Computed values

formula, system, method, remark, result
Mo in place of one Al atom 5.7 Å below the Al-terminated NiAl(100) surface, -, BEEF-vdW on rescaled rev-vdW-DF2 geometries, the same calculation in rev-vdW-DF2 missed its lab check on pure metals; the clean slab may be magnetic, Mo_Al defect formation energy with chemical potentials from solid Mo and solid Al 2.41 eV
otherwise H-covered InN(0001), "reaction AlCH3(g) + NH2* → NH(AlH(CH3))* (insertion in a surface bond) at a surface In atom, H on three top atoms in four, a neighbouring In bears H, 1.30 nm² cell", HSE06-D3(BJ)//r2SCAN+rVV10, not checked against measurements; the surface rearranged as it relaxed, energy of the product relative to the separated reactants -3.02 eV
low quartz (SiO2), "Ga_Si-Mg_Si, in its lowest form at each charge", DFT-r2SCAN, the pair may not be bound; the supercell may bias an open shell's anisotropy; not checked against measurements, "minimum principal component of the elastic dipole tensor, charge state -2, Fermi level at the valence band maximum (positive for expansion) 1.0 eV; intermediate principal component of the defect elastic dipole in charge state -2, Fermi energy at the valence-band maximum, positive for a defect that expands the host 4.1 eV; elastic dipole tensor, max. principal value (q = -2, E_F at VBM, > 0 for expansion) 10.0 eV"
the gas-phase ligand exchange IrH3F3 + AlH3 → IrH4F2 + AlH2F, -, ωB97X-D3(BJ), "a species has a lower, rearranged form; a species is a high-lying quartet, not what would really form", entropy change of the reaction at 298 K and 1 bar 21.5 J/(mol K); vibrational zero-point term in Δ_rH -0.2 kJ/mol